{"formula": "tetragonal FO2Ta", "sg": "P4/mmm", "xc": "HSE06", "calculated band gap [eV]": 4.44, "expt.": "FO2Ta (Pm-3m): optical gap 4.1 eV (powder, diffuse reflectance)"}